{"compound": "MoNbS2Se2", "space_group": "P-6m2, hexagonal", "method": "PBEsol", "density of electronic states g(E) within roughly 0.2 eV on either side of the Fermi level [states/eV per atom]": 0.580}
{"compound": "Ca4MgTe5 (calcium magnesium telluride)", "space_group": "R-3m, rhombohedral", "method": "GAM", "harmonic average of the effective mass of holes over crystal directions [m0]": 0.387}
{"compound": "CoIn intermetallic", "space_group": "Pm-3m, cubic", "method": "MACE-MPA-0 (machine-learned potential)", "formation energy [eV per atom]": 0.12}
{"compound": "Sr4NiPtCu2P4", "space_group": "Imm2, orthorhombic", "method": "PBEsol+DMFT", "largest paramagnetic-state d-shell local moment at long times [μB]": 0.077, "largest instantaneous d-shell magnetic moment [μB]": 0.925, "quasiparticle mass renormalisation": 1.128}
{"compound": "NaBaLaBr6 (sodium barium lanthanum bromide)", "space_group": "P3, trigonal", "method": "HSE06", "calculated direct band gap [eV]": 5.150, "isotropic shear modulus μ (Hill approximation) [GPa]": 12.92, "Young's modulus (Voigt–Reuss–Hill average) [GPa]": 33.69, "stiffness matrix element C11 [GPa]": 42.51, "stiffness matrix element C12 [GPa]": 19.29, "stiffness matrix element C13 [GPa]": 22.98}
{"compound": "FeCl4 (iron chloride)", "space_group": "Cmmm, orthorhombic", "method": "rVV10", "largest local magnetic moment (spin contribution) [μB]": 1.661}
{"compound": "BaYSb (barium yttrium antimonide)", "space_group": "P4/nmm, tetragonal", "method": "SOGGA", "density of electronic states g(E) within roughly 0.2 eV on either side of the Fermi level [states/eV per atom]": 1.505}
{"compound": "BaInFeF6 (barium indium iron fluoride)", "space_group": "P3m1, trigonal", "method": "r2SCAN+rVV10", "largest local magnetic moment (spin contribution) [μB]": 4.138}
{"compound": "Cd5SSe3Te", "space_group": "I4mm, tetragonal", "method": "r²SCAN", "ρ_calc [g cm⁻³]": 6.720, "⟨dNN⟩ [Å]": 2.750, "a-axis length [Å]": 4.043, "length of lattice vector c [Å]": 28.99, "average Cd-site bond length (6 nearest neighbors) [Å]": 2.876}
{"compound": "In3Sn2 intermetallic", "space_group": "P-3m1, trigonal", "method": "HSE06", "volume per atom [Å^3/atom]": 29.1}
{"compound": "CdZn2SSe2", "space_group": "I-4m2, tetragonal", "method": "PBEsol+D3", "formation energy [eV per atom]": -0.60}
{"compound": "SnPtS2Se2", "space_group": "P-6m2", "method": "LDA", "volume per atom [Å^3/atom]": 20.7}
{"compound": "Y4Hf3ZrBi4", "space_group": "C2/m", "method": "PET-OMat-S (machine-learned potential)", "remark": "without LO-TO splitting", "highest Γ-point phonon frequency [cm-1]": 178}
{"compound": "MoRh3Zn2", "space_group": "P4/mmm", "method": "r²SCAN", "volume per atom [Å^3/atom]": 13.7}
{"compound": "Cd2BeSeTe2", "space_group": "P3m1", "method": "LDA", "calculated band-gap energy [eV]": 0.33}
{"compound": "Ru3Al5 intermetallic", "space_group": "Cmm2, orthorhombic", "method": "revTPSS", "density of electronic states g(E) within roughly 0.2 eV on either side of the Fermi level [states/eV per atom]": 0.296}